Computed values

HSE06 predicts that Fe2PtCoNi4 (space group P4/mmm) has a N(E) within ~0.2 eV of EF of 0.232 states/eV per atom, a spin polarization P close to the Fermi level of -33.84 % and a largest atomic spin magnetic moment of 3.530 Bohr magnetons.